Ca6Ag16N (Im-3m, No. 229), neutral Ag vacancy (VAg) (6-fold site), supercell size: 46 atoms, reference: pure elements / HSE06 (remark: doubtful: it includes the strain energy of another functional's geometry) / ΔE_f: 0.59 eV